Computed values

crystal & space group & case & functional & remark & result \\
\hline
clean Co(0001) & - & ordered monolayer of the alcohol C8H18O (R-OH → RO* + ½ H2, R = octyl) & r2SCAN+rVV10 on rev-vdW-DF2 geometries & not checked against measurements; a small difference, which magnifies errors & reaction energy per added molecule (on going from 3.81 to 4.76 per nm², negative if favourable) -0.6 eV; reaction energy per added molecule (on going from 4.76 to 5.44 per nm², negative if favourable) -0.5 eV \\
amorphous Ga-Zn-O with Ga:Zn = 1:2 & - & Zn atom (neighbours O at 1.90, 1.91, 1.92 and 2.43 Å; nearest metal Ga at 2.96 Å; 4.39 Å from the defect) at an O vacancy (charge +1; the missing O was bonded to 3 Ga; nearest metals Ga at 1.6 Å, Ga at 1.9 Å, Ga at 2.4 Å, Zn at 3.5 Å and Zn at 3.7 Å) & HSE06 on r2SCAN geometries & a learned potential made the glass; this form is never the stable one in HSE06 & net s spin on the atom (in its PAW sphere) 0.002 electrons; net p spin on the atom (in its PAW sphere) 0.002 electrons; net d spin on the atom (in its PAW sphere) 0.001 electrons \\
KNbO$_3$ (perovskite) & - & (001) film at +2% biaxial strain, space group Amm2, pseudocubic axes a ≤ b, single domain at 0 K and fixed strain & PBEsol & the same calculation in r2SCAN+rVV10 missed its lab check; the cell is polar, so this may be a frozen ferroelectric's response & lowest principal static permittivity 16.5; middle principal static permittivity 24.6; highest principal static permittivity 101 \\
Si$_2$H$_6$ on alpha-cristobalite SiO$_2$(101) bearing 4.9 surface Si-CH$_3$ groups per nm² & - & undissociated, 0.61 molecules/nm² & HSE06-D3//r2SCAN+rVV10 & not checked against measurements & adsorption energy (negative if bound) -0.38 eV \\
IGZO (InGaZnO$_4$) & P2/m, monoclinic & phosphorus-for-oxygen substitution, ordered cation arrangement, at the O site with 2 Ga and 2 Zn nearest neighbours, mean distance 2.03 Å, net magnetization 1 μB in charge state 0 and 0 μB in charge state -1, metastable structure in charge state -1 & HSE06 + one-dimensional multiphonon theory & one charge is never the lowest (negative U); other routes probably dominate; such values missed their lab check badly, and real capture can be far faster & direct multiphonon capture cross-section at 300 K (hole capture at charge -1) 7.1e-22 cm²; direct multiphonon capture cross-section at 150 K (hole capture at charge -1) 6.2e-23 cm²; direct multiphonon capture cross-section at 450 K (hole capture at charge -1) 7.7e-21 cm²; direct multiphonon capture coefficient at 300 K (hole capture at charge -1) 5.7e-15 cm³/s; activation energy of the capture cross-section near 300 K (hole capture at charge -1) 0.13 eV \\
gaseous ZrF⁻ & - & triplet, anion of: zirconium monofluoride & B2GP-PLYP-D3(BJ)//ωB97X-D3(BJ) & the singlet is spin-contaminated, so the true gap is probably about twice this; spin-contaminated & electronic energy of the singlet relative to the triplet 0.23 eV \\
wurtzite AlN with Ca on 12.5% of the cation sites and Ge on 12.5% of the cation sites & - & stress-free, one quasi-random Al36Ca6Ge6N48 cell, uniform polarization reversal through the layered hexagonal structure & PBEsol & the same calculation in r2SCAN+rVV10 missed its lab check; real films switch at far lower fields & intrinsic coercive field from the path's steepest slope (forward) 29.6 MV/cm; intrinsic coercive field from the path's steepest slope (backward) 27.7 MV/cm \\
free-standing (100) slab of antipolar orthorhombic (Pbca) ZrO$_2$ with 6 cation layers & - & indexing cell 10.1 Å × 5.3 Å × 5.1 Å, H$_2$O uptake of 2 per 27 Å² per side & HSE06 on r2SCAN+rVV10 geometries & not checked against measurements; sensitive to the arrangement of H & magnitude of the difference between its faces' vacuum levels 0.00 eV; change in ionisation energy from the bare film (from the bulk band edge, mean of both faces) -0.41 eV \\